Calculated properties

| Compound | Space group | System | Theory | Remark | Result |
|---|---|---|---|---|---|
| Si<sub>3</sub>N<sub>4</sub>/Al<sub>0.25</sub>Ga<sub>0.75</sub>N system (polar Al<sub>0.25</sub>Ga<sub>0.75</sub>N orientations) | - | N atom (bonded to 4 Si at 1.82 to 1.99 Å; 4.8 Å from the defect's centre; 3.6 Å into the amorphous Si3N4 from the interface at the metal face (0001) of Al0.25Ga0.75N) at an N vacancy (charge +3; 1.2 Å into the amorphous Si3N4 from the interface at the metal face (0001) of Al0.25Ga0.75N) in a stack | PBEsol ΔSCF on HSE06 geometries | atoms' shifts narrowly missed their lab check; one small model of the interface | core-level N 1s binding-energy shift (relative to the same atom without the defect) 2.08 eV; initial-state part of the N 1s shift (relative to the same atom without the defect) 2.48 eV; final-state (screening) part of the N 1s shift (relative to the same atom without the defect) -0.40 eV |
| adsorbate-free W (110) facet | - | N atom (bonded to 2 C and Hf, and to W of the surface; one of 3 alike) of intact adsorbed Hf(NEtMe)4, adsorbate coverage of 0.67 per nm² | RPBE ΔSCF on r2SCAN+rVV10 geometries | not checked against measurements | core-level N 1s binding-energy shift (relative to N bonded to 2 C and Hf in gaseous Hf(NEtMe)4, after adding the adsorbate-free surface's work function) 0.66 eV |
| fluorine-passivated Si(100)-2×1 surface with a single F on every dimer atom | - | N atom (bonded to 2 C and Zr; one of 3 alike) of intact adsorbed Zr(NMe2)4, adsorbate coverage of 0.85 per nm² | r2SCAN ΔSCF on r2SCAN+rVV10 geometries | not checked against measurements; at best metastable, as a reacted form is lower | core-level N 1s binding-energy shift (relative to N bonded to 2 C and Zr in gaseous Zr(NMe2)4) 0.78 eV; initial-state part of the N 1s shift (relative to N bonded to 2 C and Zr in gaseous Zr(NMe2)4) 1.77 eV; final-state (screening) part of the N 1s shift (relative to N bonded to 2 C and Zr in gaseous Zr(NMe2)4) -0.99 eV |
| hydroxylated wz-ZnO(0001) (5.6 μ-OH nm⁻²) | - | N atom (bonded to 2 C and Hf, and to Zn of the surface) of intact adsorbed HfCp(NMe2)3, adsorbate coverage of 0.92 per nm² | PBEsol ΔSCF on r2SCAN+rVV10 geometries | not checked against measurements; the slab has an unscreened polarization field; partly dissociated, with a bond stretched by over 18%; a bond of the surface opens | core-level N 1s binding-energy shift (relative to N bonded to 2 C and Hf in gaseous HfCp(NMe2)3, a mean over 3 such atoms) -1.84 eV |
| hydroxylated anatase TiO<sub>2</sub>(001) surface (4.7 terminal OH/nm²) | - | N atom (bonded to N and C) of intact adsorbed benzotriazole, adsorbate coverage of 0.78 per nm² | HSE06 ΔSCF on r2SCAN+rVV10 geometries | not checked against measurements; the real surface's full reconstruction is left out | core-level N 1s binding-energy shift (relative to N bonded to N and C in gaseous benzotriazole) 0.14 eV |
| O-covered Mo(110) (0.50 ML, threefold sites, 2×1) | - | N atom (in C8H21N2Si; bonded to H, C and Si; donating an H bond to O) of reacted SiH2(NHtBu)2 (split into C8H21N2Si (on O) and H (on Mo)), adsorbate coverage of 0.55 per nm² | r2SCAN ΔSCF on r2SCAN+rVV10 geometries | not checked against measurements; other products may be lower | core-level N 1s binding-energy shift (relative to N bonded to H, C and Si in gaseous SiH2(NHtBu)2, after adding the adsorbate-free surface's work function) 0.08 eV; initial-state part of the N 1s shift (relative to N bonded to H, C and Si in gaseous SiH2(NHtBu)2, after adding the adsorbate-free surface's work function) 2.33 eV; final-state (screening) part of the N 1s shift (relative to N bonded to H, C and Si in gaseous SiH2(NHtBu)2, after adding the adsorbate-free surface's work function) -2.25 eV |
| α-cristobalite SiO2(101) with 4.9 single silanols per nm² | - | N atom (in C9H16HfN2; bonded to 2 C and Hf; accepting an H bond from O) of the adsorbed product of the step O-Hf(C5H5)(NMe2)2* + H → O-Hf(C5H5)(NMe2)(NMeCH2)* + H2 (earlier: HfCp(NMe2)3 binds at O-H and loses NMe2 as HNMe2), coverage 0.61 per nm² | r2SCAN ΔSCF on r2SCAN+rVV10 geometries | not checked against measurements; the product may have lower forms | core-level N 1s binding-energy shift (relative to N bonded to 2 C and Hf in gaseous HfCp(NMe2)3, a mean over 3 such atoms) 0.63 eV; initial-state part of the N 1s shift (relative to N bonded to 2 C and Hf in gaseous HfCp(NMe2)3, a mean over 3 such atoms) 1.14 eV; final-state (screening) part of the N 1s shift (relative to N bonded to 2 C and Hf in gaseous HfCp(NMe2)3, a mean over 3 such atoms) -0.51 eV |
| Ru(0001), with a full layer of H in fcc hollows | - | N atom (in C10H31N5Ta, which has no bond to the surface; bonded to 2 C and Ta; N-C 1.44 to 1.45 Å, N-Ta 2.02 Å) of reacted Ta(NMe2)5 (turned into C10H31N5Ta (with H from the slab, with no bond to the surface)), coverage 0.99 per nm² | RPBE ΔSCF on r2SCAN+rVV10 geometries | not checked against measurements; other products may be lower; the hole is probably overscreened in this small cell; a charge-transfer final state, so the main line may lie higher | core-level N 1s binding-energy shift (relative to N bonded to 2 C and Ta in gaseous Ta(NMe2)5, a mean over 5 such atoms, after adding the adsorbate-free surface's work function) 1.37 eV |
| epitaxial Al<sub>0.25</sub>Ga<sub>0.75</sub>N on GaN(0001) with no misfit strain relaxation | - | N atom (bonded to 1 H at 1.00 Å and 3 Ga at 1.96 Å; bonded to the added H; 3.9 Å into the GaN from the interface at the Ga face (0001) of GaN) at interstitial H (charge +1; 5.0 Å into the GaN from the interface at the Ga face (0001) of GaN) in a stack | PBEsol ΔSCF on HSE06 geometries | atoms' shifts narrowly missed their lab check; one small model of the interface; the alloy is an ordered stand-in | core-level N 1s binding-energy shift (relative to the mean line inside the GaN without the defect) 1.11 eV; initial-state part of the N 1s shift (relative to the mean line inside the GaN without the defect) 0.73 eV; final-state (screening) part of the N 1s shift (relative to the mean line inside the GaN without the defect) 0.38 eV |
| adsorbate-free Al (111) facet | - | N atom (bonded to 2 C and Hf; one of 2 alike) of intact adsorbed HfCp(NMe2)3, adsorbate coverage of 0.91 per nm² | RPBE ΔSCF on r2SCAN+rVV10 geometries | not checked against measurements; the hole is probably overscreened in this small cell; a charge-transfer final state, so the main line may lie higher | core-level N 1s binding-energy shift (relative to N bonded to 2 C and Hf in gaseous HfCp(NMe2)3, a mean over 3 such atoms, after adding the adsorbate-free surface's work function) 0.48 eV |
| HfSiO4 | I41/amd | N on O's site next to interstitial H, charge +2, atom: N with 1 H at 1.03 Å, 1 O at 1.51 Å, 1 Si at 1.83 Å and 1 Hf at 2.20 Å, part of the defect | PBEsol ΔSCF on r2SCAN geometries | such values missed their lab check; less sure, as charge may have moved towards the hole | core-level N 1s binding-energy shift (relative to N on O's site at charge -1) 6.26 eV |
| Si<sub>3</sub>N<sub>4</sub>/GaN system (polar GaN orientations) | - | N atom (bonded to 3 Si at 1.71 to 1.83 Å; 4.8 Å from the defect's centre; 5.3 Å into the amorphous Si3N4 from the interface at the N face (000-1) of GaN) at an N vacancy (charge -1; 5.1 Å into the amorphous Si3N4 from the interface at the Ga face (0001) of GaN) in a stack | PBEsol ΔSCF on HSE06 geometries | atoms' shifts narrowly missed their lab check; one small model of the interface; includes a wider rearrangement of the stack; atoms move off their sites; a lower structure may be missing | core-level N 1s binding-energy shift (relative to the same atom without the defect) -0.42 eV; initial-state part of the N 1s shift (relative to the same atom without the defect) -0.38 eV; final-state (screening) part of the N 1s shift (relative to the same atom without the defect) -0.04 eV |
| β-Si<sub>3</sub>N<sub>4</sub>(0001) termination carrying 6.0 NH<sub>2</sub> + 6.0 NH per nm² | - | N atom (in C6H18N3Si; bonded to 2 C and Si; one of 3 alike) of the adsorbed product of the step N-H* + SiH(NMe2)3 → N-Si(NMe2)3* + H2, adsorbate coverage of 0.67 per nm² | r2SCAN ΔSCF on r2SCAN+rVV10 geometries | not checked against measurements; the product may have lower forms | core-level N 1s binding-energy shift (relative to N bonded to 2 C and Si in gaseous SiH(NMe2)3) -1.20 eV; initial-state part of the N 1s shift (relative to N bonded to 2 C and Si in gaseous SiH(NMe2)3) -0.32 eV; final-state (screening) part of the N 1s shift (relative to N bonded to 2 C and Si in gaseous SiH(NMe2)3) -0.88 eV |
| Si<sub>0.5</sub>Ge<sub>0.5</sub>(100)-2×1 with 1 ML of Cl (one on every dimer atom) | - | N atom (bonded to 2 C and Hf; one of 3 alike) of intact adsorbed Hf(NMe2)4, adsorbate coverage of 0.82 per nm² | r2SCAN ΔSCF on r2SCAN+rVV10 geometries | not checked against measurements; one random arrangement of the alloy; at best metastable, as a reacted form is lower | core-level N 1s binding-energy shift (relative to N bonded to 2 C and Hf in gaseous Hf(NMe2)4) 0.19 eV; initial-state part of the N 1s shift (relative to N bonded to 2 C and Hf in gaseous Hf(NMe2)4) 1.38 eV; final-state (screening) part of the N 1s shift (relative to N bonded to 2 C and Hf in gaseous Hf(NMe2)4) -1.19 eV |
| bare C54-TiSi2(001) | - | N atom (in C3H8N; bonded to 2 C, and to Ti of the surface) of reacted Ti(NEtMe)4 (split into C9H24N3Ti (on Si and Ti) and C3H8N (on Ti)), coverage 0.64 per nm² | PBEsol ΔSCF on r2SCAN+rVV10 geometries | not checked against measurements; the thin slab distorts; the surface is metastable, as it has a lower form; other products may be lower | core-level N 1s binding-energy shift (relative to N bonded to 2 C and Ti in gaseous Ti(NEtMe)4, after adding the adsorbate-free surface's work function) -1.22 eV |
| Si<sub>4</sub>O<sub>5</sub>N<sub>2</sub>/Si(001) interface | - | N atom (bonded to 3 Si at 1.74 to 1.82 Å; 3.5 Å from the defect's centre; 1.9 Å into the amorphous Si4O5N2 from the interface) at a Si dangling bond (backed by three Si, a centre of the Pb family) with P in place of the Si (charge 0; 0.9 Å into the Si from the interface) in a stack | HSE06 ΔSCF | atoms' shifts narrowly missed their lab check; one small model of the interface | core-level N 1s binding-energy shift (relative to the same atom without the defect) 0.10 eV |
| hydroxylated (-111) surface of monoclinic HfO<sub>2</sub> with 2.3 terminal and 2.3 bridging OH groups per nm² | - | N atom (in C8H20HfN2; bonded to 2 C and Hf, and to Hf of the surface) of the adsorbed product of the step O-H* + O-Hf(NEt2)3* → (O)2Hf(NEt2)2* + HNEt2 (earlier: Hf(NEt2)4 binds at O-H and loses NEt2 as HNEt2), adsorbate coverage of 0.76 per nm² | PBEsol ΔSCF on r2SCAN+rVV10 geometries | not checked against measurements; the product may have lower forms | core-level N 1s binding-energy shift (relative to N bonded to 2 C and Hf in gaseous Hf(NEt2)4) 0.12 eV |
| bare AlN(10-10) | - | N atom (in C2H6N; bonded to 2 C, and to Al of the surface) of the adsorbed product of the step Ti(NMe2)4 → Ti(NMe2)3* + NMe2*, coverage 1.08 per nm² | HSE06 ΔSCF on r2SCAN+rVV10 geometries | not checked against measurements; the product may have lower forms | core-level N 1s binding-energy shift (relative to N bonded to 2 C and Ti in gaseous Ti(NMe2)4) -0.40 eV |
| a-InGaZnO<sub>4</sub> functionalized with OH at 6.9 groups/nm² | - | N atom (in C8H19N2OW; bonded to C and W) of the adsorbed product of the step O-W(NtBu)2(NMe2)* + H2O → O-W(NtBu)2(OH)* + HNMe2 (earlier: W(NtBu)2(NMe2)2 binds at O-H and loses NMe2 as HNMe2), adsorbate coverage of 0.86 per nm² | HSE06 ΔSCF on r2SCAN+rVV10 geometries | not checked against measurements; one small patch, and a learned potential made the glass; the surface is metastable, as it has a lower form; the product may have lower forms | core-level N 1s binding-energy shift (relative to N bonded to C and W in gaseous W(NtBu)2(NMe2)2) 0.43 eV |
| CoSi<sub>2</sub>(111) (bare, Si-Co-Si termination) | - | N atom (in C8H24N4Ta; bonded to 2 C and Ta; one of 3 alike) of reacted Ta(NMe2)5 (split into C8H24N4Ta (on Co and Si) and C2H6N (on Si)), adsorbate coverage of 0.91 per nm² | r2SCAN ΔSCF on r2SCAN+rVV10 geometries | not checked against measurements; other products may be lower | core-level N 1s binding-energy shift (relative to N bonded to 2 C and Ta in gaseous Ta(NMe2)5, a mean over 5 such atoms, after adding the adsorbate-free surface's work function) 0.41 eV; initial-state part of the N 1s shift (relative to N bonded to 2 C and Ta in gaseous Ta(NMe2)5, a mean over 5 such atoms, after adding the adsorbate-free surface's work function) 2.53 eV; final-state (screening) part of the N 1s shift (relative to N bonded to 2 C and Ta in gaseous Ta(NMe2)5, a mean over 5 such atoms, after adding the adsorbate-free surface's work function) -2.12 eV |
| bare Ir(111) | - | N atom (in NH; bonded to H, and to 3 Ir of the surface) of the adsorbed product of the step NH2* → NH* + H* (earlier: NH2 is adsorbed alone), coverage 0.98 per nm² | r2SCAN ΔSCF on r2SCAN+rVV10 geometries | not checked against measurements; the product may have lower forms | core-level N 1s binding-energy shift (relative to N bonded to 3 H in gaseous NH3, after adding the adsorbate-free surface's work function) -1.82 eV; initial-state part of the N 1s shift (relative to N bonded to 3 H in gaseous NH3, after adding the adsorbate-free surface's work function) 3.61 eV; final-state (screening) part of the N 1s shift (relative to N bonded to 3 H in gaseous NH3, after adding the adsorbate-free surface's work function) -5.43 eV |
| alpha-GaN | - | Sc<sub>Ga</sub>-H<sub>i</sub> pair, charge +1, atom: N with 1 H at 1.03 Å, 3 Ga at 2.05 to 2.06 Å and 1 Sc at 2.15 Å, 1.0 Å from the defect | HSE06 ΔSCF on r2SCAN geometries | such values missed their lab check | core-level N 1s binding-energy shift (relative to the perfect crystal) 1.57 eV |
| monoclinic ZrO<sub>2</sub> | - | La<sub>Zr</sub>-N<sub>O</sub> pair, charge 0, on the O site with 4 Zr at 2.15 to 2.27 Å, atom: N with 1 O at 1.52 Å, 3 Zr at 2.11 to 2.38 Å and 1 La at 2.48 Å, part of the defect | PBEsol ΔSCF on r2SCAN geometries | such values missed their lab check | core-level N 1s binding-energy shift (relative to N on O's site at charge -1) 2.83 eV |
| Si<sub>3</sub>N<sub>4</sub> with an overlayer of SiO<sub>2</sub> | - | N atom (bonded to 3 Si at 1.70 to 1.71 Å; 3.3 Å from the defect's centre; 5.6 Å into the amorphous Si3N4 from the other interface) at a Si dangling bond (backed by three N) (charge -1; 6.9 Å into the amorphous Si3N4 from the interface) in a stack | r2SCAN ΔSCF on HSE06 geometries | atoms' shifts narrowly missed their lab check; one small model of the interface | core-level N 1s binding-energy shift (relative to the same atom without the defect) -0.63 eV |